Calculated properties

Ru adatom on suspended single-layer 1H-MoS₂ with a single Nb_Mo substitution by rev-vdW-DF2 on r²SCAN+rVV10 geometries (remark: not checked against measurements; assumes that the spin changes freely) => through-plane migration barrier across the sheet from the landing site 2.99 eV
one Bi atom on suspended single-layer 1H-WSe₂ containing one W vacancy by r²SCAN+rVV10 (remark: not checked against measurements; a trap on the path costs more to leave; from below, a trap on the path costs more to leave; assumes that the spin changes freely; leaving the opening costs more) => crossing barrier from the upper face to the lower face, with the landed adatom as initial state 1.39 eV, penetration barrier from below, relative to the landing site 1.39 eV
one Ir atom on free-standing monolayer 1H-WSe2 with one W vacancy by RPBE on r²SCAN+rVV10 geometries (remark: not checked against measurements; a trap on the path costs more to leave; from below, a trap on the path costs more to leave; leaving the opening costs more) => crossing barrier from the upper face to the lower face, with the landed adatom as initial state 0.14 eV, penetration barrier from below, relative to the landing site 0.14 eV
Cu adatom on suspended single-layer 1H-MoS₂ with a single Re_Mo substitution by rev-vdW-DF2 on r²SCAN+rVV10 geometries (remark: not checked against measurements; assumes that the spin changes freely) => through-plane migration barrier across the sheet from the landing site 3.34 eV
isolated Ni atom on substrate-free 1T-TiS₂ single layer with a cross-layer S vacancy pair on nearest-neighbour top and bottom sites by rev-vdW-DF2 on r²SCAN+rVV10 geometries (remark: not checked against measurements; the empty opening is metastable; a trap on the path costs more to leave) => through-plane migration barrier across the sheet from the landing site 1.07 eV
single Cd atom on freestanding monolayer h-BN with a tetravacancy (one B and its three nearest neighbours missing) by rev-vdW-DF2 on r²SCAN+rVV10 geometries (remark: not checked against measurements) => through-plane migration barrier across the sheet from the landing site 2.77 eV
Al single atom on pristine InSe monolayer, free-standing by r²SCAN+rVV10 (remark: not checked against measurements) => through-plane migration barrier across the sheet from the landing site 0.69 eV
In adatom on suspended single-layer 1H-MoS₂ with a single Nb_Mo substitution by rev-vdW-DF2 on r²SCAN+rVV10 geometries (remark: not checked against measurements) => through-plane migration barrier across the sheet from the landing site 8.11 eV